WCoGe [Pnma, orthorhombic] by SevenNet-l3i5 (machine-learned potential) (remark: doubtful: it relaxed to a cell whose proportions differ from the given one's by over 8%) → arithmetic mean of the Voigt and Reuss shear moduli 49.32 GPa, Hill-averaged Young's modulus 138.1 GPa, Poisson's ratio (Voigt–Reuss–Hill average) 0.400, longitudinal sound velocity vl (polycrystalline) 4.770 km/s, vt (polycrystal) 1.948 km/s, elastic-constant Debye temperature TD 276.2 K
ordered CdS0.125Se0.875 [P3m1, trigonal] by AM05 (remark: doubtful: it includes the strain energy of another functional's geometry) → formation energy from the elements -0.6 eV per atom